Computed values

Task: estimate the r2SCAN meta-GGA result for hexagonal LaZnGa (P63/mmc) (geometry optimized at the r²SCAN level).
Answer: product ρλ of resistivity and mean free path (constant mean free path, along a) 28.5 ×10⁻¹⁶ Ω m², product ρλ of resistivity and mean free path (constant mean free path, along c) 37.9 ×10⁻¹⁶ Ω m² and product ρλ of resistivity and mean free path (constant mean free path, from the conductivity's mean over directions) 31.1 ×10⁻¹⁶ Ω m²